Formula; Space group; Theory; Result
monoclinic Cu₂Ni₂TeO₆; C2/m; r²SCAN; "mean density of states in a window of roughly ±0.4 eV centred on E_F 0.197 states/eV per atom; spin polarization near the Fermi level 50.90 %; maximum local spin moment 1.592 μ_B"
triclinic Sb₄Ta₂O₁₁; P1̄; r²SCAN; hole eff. mass (directional harmonic avg.) 2.411 m₀